First-principles data

formula & functional & remark & closest Se separation at the energetically most favourable adsorption site [Å] & vertical distance above the outermost atom of the clean surface, at the minimum-energy site [Å] & Bader charge in the ground-state adsorption site [e] & adatom local spin magnetic moment, magnitude, by Hirshfeld analysis at the energetically most favourable site [Bohr magnetons] \\
\hline
a single Ti adatom on monolayer MoSe2 & r2SCAN+rVV10 & the program warned about an electronic state & 2.49 & 1.58 & 1.00 & 2.30 \\